Calculations on ZrTaNb2 (P4/mmm) with HSE yield an elastic stiffness constant C33 of 192.0 GPa, an elastic stiffness constant C44 of 35.29 GPa and a νH of 0.383.
Calculations on a Sc-on-Ni substitution in rhombohedral NiO (R-3m) (site fraction 1/14) with mBEEF (remark: doubtful: the moment doesn't fit the electron count, so bands are partly filled on this k-mesh) yield a cell spin magnetic moment of 1.908 μ_B and a maximum site-projected spin moment of 1.538 μ_B.
Calculations on a Zn-on-Al substitution in rhombohedral TaIrCoAl (R3m) (site fraction 1/8) with r²SCAN (remark: doubtful) yield a cell spin magnetic moment of 0.260 μ_B and a maximum site-projected spin moment of 1.671 μ_B.
Calculations on a neutral Ge vacancy defect in monoclinic GeSi3C3Sn (Pm) (calculated in a cell of 32 atoms) with HSE yield a N(E) within ~0.4 eV of EF of 0.045 states/eV per atom.
Calculations on a (0001) slab of Fe7Ni2 (approx. thickness: 7 Å, orientation: {111} (parent cubic basis), substitution: Mn for outermost Fe) with HSE yield a magnetization M of 2.83 μ_B/atom.
With HSE12, we obtain for the (10-10) surface of Pb2Sn2SeTe3 (R-3m) (3.8 Å film) a CBM depth below vacuum of 4.33 eV.
Calculations on orthorhombic ScZrZn3(001) (Cmcm) (8.5 Å thick film) with r2SCAN+D3(BJ)-ATM yield a N(E) within ~0.2 eV of EF of 1.262 states/eV per atom.
Calculations on trigonal SbS (P-3m1) with OFR2 yield a theoretical HOMO-LUMO energy gap ΔEHL of 0.000 eV.